Simulation summary

r2SCAN+rVV10 gives the band of the bend of OH bonded to B (mixed with the symmetric B-O stretch of OH bonded to B; the 3rd highest in wavenumber of 3 such; one mode per cell) at the reacting site before the step B-O-H* + Hf(NMe2)4 → B-O-Hf(NMe2)3* + HNMe2 (earlier: BCl3 binds at O-H and loses Cl as HCl, then H2O replaces the grafted group's Cl with OH, releasing HCl (twice)) on (101)-oriented alpha-cristobalite SiO₂ with 4.9 Q3 Si-OH surface sites per nm² (A_cell = 1.6 nm²) (remark: such values missed their lab check in r2SCAN+rVV10) a band position (harmonic approximation) of 993 1/cm.

HSE06 + one-dimensional multiphonon theory gives Li on Ga's site next to interstitial H in beta-Ga2O3 (C2/m) (on the Ga site with 4 O neighbours at a mean 1.84 Å, net spin 2 μB at charge +1 and 1 μB at charge 0) (remark: the carrier changes its orbital on the way; from an extrapolated curve; other routes probably dominate; such values missed their lab check badly, and real capture can be far faster) a direct multiphonon electron capture cross-section at 300 K, charge state +1 of 8.5e-23 cm², a direct multiphonon electron capture cross-section at 150 K, charge state +1 of 1.1e-23 cm², a direct multiphonon electron capture cross-section at 450 K, charge state +1 of 7.7e-22 cm², an electron capture coefficient Cn at 300 K by direct multiphonon capture, initial charge state +1 of 1.9e-15 cm³/s and an Ea of the electron capture cross section around 300 K, defect initially in charge state +1 of 0.12 eV.

r2SCAN molecular dynamics predicts that a recoiling O atom in HfO2 (monoclinic baddeleyite structure, axes a < b < c, β = 99°, bonded to 4 Hf, 192-atom cell at 0 K, kicked about 3° off [100], 61° from pointing at a bonded neighbour, on a line that passes 1.1 Å from the O atom 2.8 Å ahead) has a max. KE of any other atom (E_PKA = 35.7 eV) of 3.9 eV, a max. KE of any other atom (E_PKA = 39.1 eV) of 4.1 eV and a max. KE of any other atom (E_PKA = 42.8 eV) of 4.2 eV.

DFT-HSE06 gives In on Sn's site in rutile SnO2 (P42/mnm) (net spin 1 μB at charge 0 and 0 μB at charge -1) a (−/0) charge transition level above the VBM of 0.54 eV and a (−/0) charge transition level below the CBM of 2.33 eV.

DFT-r2SCAN gives a Ga atom (bonded to 4 O; 3.96 Å from the defect) at an O vacancy holding one H (charge +1; as H on metal; the missing O was bonded to 1 In, 2 Ga and 1 Zn; nearest metals Ga at 1.8 Å, Zn at 2.2 Å, In at 2.4 Å, Ga at 3.1 Å and Zn at 3.5 Å) in amorphous 2:3:1 indium-gallium-zinc oxide (remark: not checked against measurements; a learned potential made the glass; includes a lasting rearrangement of the glass; without the cell's charged background, about 0.2 eV higher per unit of positive charge; with the core hole its sign may differ) an initial-state Ga 1s core-level shift (CLS) from the mean Ga binding energy in the defect-free film of 0.14 eV and an initial-state Ga 1s core-level binding energy shift relative to the same atom in the defect-free structure of 0.08 eV.

r2SCAN+rVV10//rev-vdW-DF2 gives the reaction Ni(iPr-dad)* → Ni(CH3CH(CH2)NCHCHNCH(CH3)CH3)* + H* on Al-terminated NiAl(100) (iPr-dad: 1,4-diisopropyl-1,4-diazabutadiene) (remark: this method puts whole depositions too far uphill) a reaction energy with each species adsorbed separately of -0.81 eV.

ωB97M-V/SMD//B3LYP-D4 with 12 explicit outer waters predicts that [Hf(C₃H₂O₄)₂(OH)(H₂O)₂]− in water (pentagonal bipyramidal, singlet, ligand bound by 4 carboxyl O; ligand, in any protonation state: malonate) has a total charge on the outer waters from IAO population analysis of -0.18 e.

rev-vdW-DF2 predicts that the dissociation of adsorbed CH₃CH(CH₃)OH into CH₃CH(CH₃)O* and H* on Ru(0001) bearing 1.3 2,3-dimethyl-1,3-butadiene per nm² (1.59 nm² cell, dmbd: 2,3-dimethylbutadiene) (remark: this method missed its lab check on clean surfaces' barriers) has an activation energy (Ea) relative to the adsorbed reactant state of 0.56 eV.